Computed values

formula, space group, system, method, remark, result
wurtzite AlN, P63mc, "Ca on Al's site next to Sc on Al's site, charge -1", r2SCAN, -, net atomic charge from Bader analysis for one N atom 3.1 Å from the center of the defect -2.26 e; net atomic charge from Bader analysis for one N atom 3.2 Å from the center of the defect -2.26 e; net atomic charge from Bader analysis for one N atom 3.6 Å from the center of the defect -2.32 e; net atomic charge from Bader analysis for one Al atom 3.8 Å from the center of the defect 2.39 e; net atomic charge from Bader analysis for one Al atom 4.1 Å from the center of the defect 2.40 e; net atomic charge from Bader analysis for one N atom 4.3 Å from the center of the defect -2.40 e
bare TiO2 anatase (101) surface, -, "N atom (in C2H6N; bonded to 2 C, and to Ti of the surface) of the adsorbed product of the step Ta(NMe2)5 → Ta(NMe2)4* + NMe2*, coverage 0.86 per nm²", r²SCAN on r²SCAN+rVV10 geometries, the product may have lower forms, "N Bader charge (ground state) -1.20 e; Bader charge on N in the core-hole state, including the charge of the hole -1.18 e; adsorbate Bader electron gain in the core-hole state (overstates charge transfer) 0.39"